Computed values

r2SCAN meta-GGA run on BaSrSbCl (Pnma) finished: mass density = 4.36 g/cm³, formation energy ΔEcp relative to the most competing phases = 40 meV per atom, cohesive energy Ec = 3.82 eV atom⁻¹
r2SCAN meta-GGA run on K6Ir2O7 (C2/m) finished: enthalpy of formation = -1.36 eV atom⁻¹